DFT results

crystal & method & remark & result \\
\hline
one Cd atom on free-standing graphene with a 21.8° tilt boundary of pentagons and heptagons & r2SCAN+rVV10 & not checked against measurements & cross-layer diffusion barrier starting at the landing site 9.70 eV \\
single Na atom on free-standing graphene with a mono-H-terminated divacancy (4 rim atoms, one H each) & rev-vdW-DF2 on r2SCAN+rVV10 geometries & not checked against measurements & cross-layer diffusion barrier starting at the landing site 1.90 eV \\
individual In atom on a free-standing 1H-MoS₂ monolayer in which O occupies one S site of the upper S plane & RPBE on r2SCAN+rVV10 geometries & not checked against measurements & through-layer migration barrier for an atom landing on the upper face, relative to its landing site 7.29 eV; through-layer migration barrier for an atom landing on the lower face, relative to its landing site 7.06 eV \\
one iridium atom on a free-standing, defect-free hexagonal BN monolayer & r2SCAN+rVV10 & not checked against measurements; assumes that the spin changes freely & cross-layer diffusion barrier starting at the landing site 5.90 eV \\
single copper atom on free-standing graphene with a V2(555-777) defect & RPBE on r2SCAN+rVV10 geometries & not checked against measurements & cross-layer diffusion barrier starting at the landing site 3.88 eV \\
one Sb atom on free-standing pristine monolayer 1H-TaS2 & r2SCAN+rVV10 on rev-vdW-DF2 geometries & not checked against measurements; noisy, as this method makes the sheet falsely magnetic & cross-layer diffusion barrier starting at the landing site 5.12 eV \\
Mg adatom on freestanding h-BN (monolayer) with a four-atom pore, made by removing one N and its three neighbours, with all 6 rim atoms replaced by O & RPBE on r2SCAN+rVV10 geometries & not checked against measurements; the saddle is unconfirmed & cross-layer diffusion barrier starting at the landing site 1.30 eV \\
single Y atom on freestanding 1H-phase MoS₂ monolayer with both S atoms removed from each of two neighbouring columns & r2SCAN+rVV10 & not checked against measurements; leaving the opening costs more & cross-layer diffusion barrier starting at the landing site 3.18 eV \\
one Ru atom on free-standing pristine monolayer 1H-MoS2, at 4% biaxial tension & HSE06+rVV10 on r2SCAN+rVV10 geometries & not checked against measurements; assumes that the spin changes freely & cross-layer diffusion barrier starting at the landing site 0.95 eV; through-sheet diffusion barrier from the deepest site 1.04 eV \\
one Na atom on free-standing 1L 1H-MoS₂ with a 21.8°-misoriented 5-7 tilt boundary with Mo-Mo bonds & HSE06+rVV10 on r2SCAN+rVV10 geometries & not checked against measurements & cross-layer diffusion barrier starting at the landing site 4.59 eV \\
one Mg atom on a free-standing 1H-TaS₂ sheet with an isolated Ta vacancy & rev-vdW-DF2 & not checked against measurements; the atom falls into the opening, which then holds it; a hop in from further out wasn't calculated; leaving the opening costs more & cross-layer diffusion barrier starting at the landing site 0.00 eV \\
single Al atom on freestanding 1T-PtSe₂ monolayer with one Se vacancy in the top Se layer & rev-vdW-DF2 on r2SCAN+rVV10 geometries & not checked against measurements; may not be converged; leaving the opening costs more & through-layer migration barrier for an atom landing on the upper face, relative to its landing site 2.38 eV; through-layer migration barrier for an atom landing on the lower face, relative to its landing site 0.11 eV \\
single Zn atom on free-standing monolayer 1H-WS₂ with a V_WS3 vacancy complex (one W and three neighbouring S, cut from the upper face) & r2SCAN+rVV10 & not checked against measurements; leaving the opening costs more & through-layer migration barrier for an atom landing on the upper face, relative to its landing site 0.17 eV; through-layer migration barrier for an atom landing on the lower face, relative to its landing site 0.09 eV \\
lone silver adatom on suspended monolayer graphene with a subnanometre pore of one missing C6 ring, its 6 rim atoms replaced by oxygen & HSE06+rVV10 on r2SCAN+rVV10 geometries & not checked against measurements & cross-layer diffusion barrier starting at the landing site 0.21 eV \\
Pd on free-standing 1L h-BN with a V_B whose 3 under-coordinated rim atoms are replaced by O & r2SCAN+rVV10 & not checked against measurements & cross-layer diffusion barrier starting at the landing site 2.41 eV \\
one Ti atom on free-standing monolayer 1H-MoS2 with O in place of both S atoms of one column & rev-vdW-DF2 on r2SCAN+rVV10 geometries & not checked against measurements; a trap on the path costs more to leave; assumes that the spin changes freely & cross-layer diffusion barrier starting at the landing site 2.27 eV \\
Rh adatom on monolayer 1H-MoS₂ (free-standing, one S vacancy in the upper face) under 6% biaxial tension & RPBE on r2SCAN+rVV10 geometries & not checked against measurements; leaving the opening costs more & through-layer migration barrier for an atom landing on the upper face, relative to its landing site 1.48 eV; through-layer migration barrier for an atom landing on the lower face, relative to its landing site 1.49 eV \\
individual Ru atom on a free-standing 1H-MoSe₂ monolayer in which O occupies one Se site of the upper Se plane & HSE06+rVV10 on r2SCAN+rVV10 geometries & not checked against measurements; a trap on the path costs more to leave; from below, a trap on the path costs more to leave; assumes that the spin changes freely & through-layer migration barrier for an atom landing on the upper face, relative to its landing site 1.20 eV; through-layer migration barrier for an atom landing on the lower face, relative to its landing site 1.32 eV \\
one C atom on free-standing monolayer h-BN with a divacancy & HSE06-D3(BJ) on r2SCAN+rVV10 geometries & r2SCAN+rVV10 missed the one such barrier measured; only between two bound sites, not for getting free; the top is a crossing of two spin states, not a saddle; partly strain, at r2SCAN+rVV10's lattice constant & barrier height for translocation through the sheet starting from where it lands 0.75 eV \\
one cesium atom on a free-standing, defect-free hexagonal BN monolayer & RPBE on r2SCAN+rVV10 geometries & not checked against measurements & cross-layer diffusion barrier starting at the landing site 12.72 eV \\
single Nb atom on freestanding pristine monolayer 1H-MoSe₂ & rev-vdW-DF2 on r2SCAN+rVV10 geometries & not checked against measurements; a trap on the path costs more to leave; assumes that the spin changes freely & cross-layer diffusion barrier starting at the landing site 0.36 eV \\
one scandium atom on a free-standing graphene sheet with a single carbon vacancy & HSE06+rVV10 on r2SCAN+rVV10 geometries & not checked against measurements; leaving the opening costs more & cross-layer diffusion barrier starting at the landing site 4.43 eV \\
single Cr atom on freestanding pristine monolayer 1H-MoSe₂ & r2SCAN+rVV10 & not checked against measurements; assumes that the spin changes freely & cross-layer diffusion barrier starting at the landing site 1.87 eV \\
lone Sb atom on a substrate-free pristine 1T-HfS₂ single layer & HSE06+rVV10 on r2SCAN+rVV10 geometries & not checked against measurements; may not be converged & cross-layer diffusion barrier starting at the landing site 3.73 eV \\
Ru adatom on a free-standing 1T-HfSe₂ monolayer with a nearest-neighbour Se divacancy across the layer, one vacancy in the top and one in the bottom face & r2SCAN+rVV10 & not checked against measurements; the empty opening is metastable; leaving the opening costs more & cross-layer diffusion barrier starting at the landing site 1.52 eV \\
In adatom on a free-standing 1H-MoSe₂ monolayer with a V_Se2 column vacancy (top and bottom Se of the same column missing) & rev-vdW-DF2 on r2SCAN+rVV10 geometries & not checked against measurements; the top is a crossing of two electronic states & cross-layer diffusion barrier starting at the landing site 2.69 eV \\
single Cr atom on freestanding 1H-phase MoS₂ monolayer with both S atoms removed from each of two neighbouring columns & r2SCAN+rVV10 & not checked against measurements; assumes that the spin changes freely & cross-layer diffusion barrier starting at the landing site 1.97 eV \\
lone Zn atom on a substrate-free pristine 1T-HfSe₂ single layer & r2SCAN+rVV10 & not checked against measurements; may not be converged & cross-layer diffusion barrier starting at the landing site 2.65 eV \\
K on free-standing 1L h-BN with a V_B whose 3 under-coordinated rim atoms are replaced by O & RPBE on r2SCAN+rVV10 geometries & not checked against measurements & cross-layer diffusion barrier starting at the landing site 6.22 eV \\
one Ag atom on a free-standing 1H-TaS₂ sheet with an isolated Ta vacancy & RPBE on rev-vdW-DF2 geometries & not checked against measurements; a trap on the path costs more to leave; leaving the opening costs more & cross-layer diffusion barrier starting at the landing site 0.22 eV \\
single W atom on suspended single-layer InSe with one V_Se in the top face & RPBE on r2SCAN+rVV10 geometries & not checked against measurements; may not be converged; a trap on the path costs more to leave; from below, a trap on the path costs more to leave; the highest hop lies on one face, not in the crossing; assumes that the spin changes freely; leaving the opening costs more & through-layer migration barrier for an atom landing on the upper face, relative to its landing site 0.39 eV; through-layer migration barrier for an atom landing on the lower face, relative to its landing site 0.15 eV \\
one Pb atom on free-standing pristine monolayer 1T-HfS2 & rev-vdW-DF2 on r2SCAN+rVV10 geometries & not checked against measurements; may not be converged; assumes that the spin changes freely & cross-layer diffusion barrier starting at the landing site 4.73 eV \\